Compound  Symmetry  System  Method  Remark  Result
Pb4SSe2Te  No. 160  P = 6 GPa  DFT-HSE06  without LO-TO splitting  highest zone-center phonon 224 cm⁻¹
GeSi8C  R3m  +1% biaxial strain in the (10-10) plane  DFT (LDA)  -  density of states within about 0.2 eV of the Fermi level 0.073 states/eV per atom